Computed values

- Mo(110) with half a monolayer of O adsorbed at three-fold hollows in a (2×1) pattern, surface O atom (bonded to 3 Mo, and to W of the adsorbate; 0.1 Å above the adsorbate-free surface's top heavy atom) beside reacted W(CO)6 (split into C5O5W (on Mo and O) and CO (on Mo)), coverage = 0.89/nm2: r2SCAN+rVV10 (remark: other products may be lower) minimum O–Mo bond length 2.07 Å, O-Mo bond length (max) 2.12 Å, O–W(ads) bond length 2.18 Å